First-principles data

Zr2Ru3PdSi3 (Amm2, no. 38), neutral Zr vacancy, vs. pure elements, 36 atoms/cell; PET-OMat-S (machine-learned potential); formation energy 3.5 eV
MgGeO3, (110) film, about 8 Å thick; PBEsol+D3; ionization energy 6.4 eV
PdGaAl (I4mm, no. 107); MVS; density of states within about 0.4 eV of the Fermi level 0.227 states/eV per atom
Sc8PTe3S3 (R-3m), neutral Sc vacancy (next to 3 S), 30-atom cell, from the pure elements; GGA-PBEsol; formation energy 1.5 eV